VWTa2Ge2Si6 (I4mm) was studied in revTPSS (remark: doubtful: it includes the strain energy of another functional's geometry), where its formation enthalpy equals -0.47 eV per atom.

Within PET-OMat-S+D3(BJ) (machine-learned potential), a Vac_Te (q = 0) center (site 2 of 2) in zinc telluride ZnTe (P6_3mc) (32-atom cell, Te-rich) is found to have a ΔEf of 3.15 eV.